crystal & space group & method & VB effective density of states at 300 K [per cm³] & splitting between the top valence band and the next same-spin band [eV] & energy distance to the opposite-spin VBM [eV] \\
\hline
Ti2Cr3Mn3O16 & P1, no. 1 & r2SCAN+U & 4.1e+20 & 0.05 & 0.88 \\
PaY3Li3S8 & R-3m, no. 166 & r2SCAN meta-GGA & 6.5e+20 & 2.25 & 2.25 \\
potassium lead copper hexanitrite & Fmmm, no. 69 & r2SCAN meta-GGA & 4.3e+19 & 1.30 & 0.22 \\
NaLiCoBr4 & I-4 & r2SCAN+U+rVV10 & 3.6e+19 & 0.32 & 0.27 \\
Co2K3O4 & C2/c, no. 15 & r2SCAN+U & 2.7e+20 & 0.12 & 0.38 \\
C20H16MnN6O10 & P-1, no. 2 & r2SCAN+rVV10 & 8.5e+20 & 0.47 & 1.45 \\
UTlF5 & P21/c, no. 14 & r2SCAN+U & 9.5e+20 & 0.00 & 2.16 \\
CaLaPuN3 & P21/m & r2SCAN meta-GGA & 6.9e+19 & 0.00 & 0.96 \\
Ca5MnCl12 & C2/m & r2SCAN+U+rVV10 & 2.2e+21 & 0.00 & 0.59 \\
Fe2Y2Ba4O11 & Pmc21, no. 26 & r2SCAN+U & 1e+20 & 0.12 & 0.31 \\
CoLaCsCl6 & C2, no. 5 & r2SCAN+U+rVV10 & 6.5e+20 & 0.00 & 0.07 \\
double perovskite barium ytterbium niobate & - & r2SCAN meta-GGA & 2e+20 & 0.00 & 0.45 \\
Mn2IBrCl2 & R3m, no. 160 & r2SCAN+U+rVV10 & 7e+19 & 0.00 & 0.57 \\
ZnAgSr2F8 & P-1, no. 2 & r2SCAN meta-GGA & 7.6e+20 & 0.58 & 0.58 \\
Sr4Ce3PuN8 & R-3m & r2SCAN meta-GGA & 2.7e+19 & 0.05 & 0.64 \\
C26H18Br2Cl2CuN4O6S2 & P-1, no. 2 & r2SCAN+rVV10 & 3.3e+20 & 0.13 & 0.03 \\